When a substitutional arsenic impurity at the oxygen site (As_{O}) in monoclinic ZrO2 (space group P21/c) (charge 0, spin 1/2, on the O site with 3 Zr at a mean 2.09 Å, about C1 symmetry, nucleus: O with 3 Zr at 2.08 to 2.23 Å, 2.6 Å from the atom with the most spin) is calculated with HSE06 (remark: this charge is never the stable one), the smallest-magnitude principal value of the ¹⁷O hyperfine tensor is -10.5 MHz, the intermediate-magnitude principal value of the ¹⁷O hyperfine tensor is -10.7 MHz, the ¹⁷O principal hyperfine coupling constant (largest in magnitude) is -30.9 MHz and the core contribution to the ¹⁷O Fermi contact term is 5.46 MHz. We ran LDA on monoclinic (P21/c) ZrO2 with Er on 6.25% of the cation sites and compensating vacancies on 1.56% of the O sites (clamped to the polar phase's (111) plane at +2% biaxial strain, in its own lowest orientation, one quasi-random Zr30Er2O63 cell) (remark: not checked against measurements) and found that its smallest pseudocubic lattice constant is 4.949 Å, its intermediate pseudocubic lattice parameter is 5.090 Å and its max(apc, bpc, cpc) is 5.303 Å. When rutile-structured TiO2 with Sc-for-Ti and Cl-for-O substitutions (1 and 1, respectively, per 8-f.u. supercell) (lowest-energy configuration in the search, zero-stress geometry, symmetry Cm, a ≤ b along the parent rutile axes) is calculated with GGA-PBEsol (remark: the same calculation in r2SCAN+rVV10 missed its lab check; the cell is polar, so this may be a frozen ferroelectric's response; undoped rutile TiO2 comes out much too soft), the soft-mode frequency ωs in the a direction is 67 cm⁻¹, the soft-mode frequency ωs in the b direction is 67 cm⁻¹, the soft phonon frequency for polarization along c is 137 cm⁻¹, the proportion of the ionic dielectric response along a arising from the soft phonon is 0.27, the soft-mode fraction of the ionic dielectric tensor component ε_ion,bb is 0.21 and the soft-mode fraction of the ionic dielectric constant along c is 0.23. We ran PW6B95-D3(BJ)//ωB97X-D3(BJ) on the entrance-channel complex of the gas-phase TaBr5 + AlI3 → TaBr4I + AlBrI2 exchange reaction (singlet state) (remark: not checked against measurements) and found that its ΔH_298 with respect to the isolated reactants is -55.5 kJ mol⁻¹.